First-principles data

At the scalar-relativistic r²SCAN level, the I–Hf pair (neutral atoms, isolated) (lowest state identified, spin-unrestricted SCF) shows a N↑ − N↓ at 1.1 Å separation of 1, a N↑ − N↓ at 1.2 Å separation of 1, a N↑ − N↓ at 1.3 Å separation of 1, a N↑ − N↓ at 1.4 Å separation of 3, a N↑ − N↓ at 1.5 Å separation of 3 and a N↑ − N↓ at 1.6 Å separation of 3.

According to scalar-relativistic r²SCAN, the Rb–Zr pair (neutral atoms, isolated) (lowest state identified, spin-unrestricted SCF) has a N↑ − N↓ at 0.7 Å separation of 3, a N↑ − N↓ at 0.8 Å separation of 3, a N↑ − N↓ at 0.9 Å separation of 3, a N↑ − N↓ at 1 Å separation of 3, a N↑ − N↓ at 1.1 Å separation of 1 and a N↑ − N↓ at 1.2 Å separation of 1.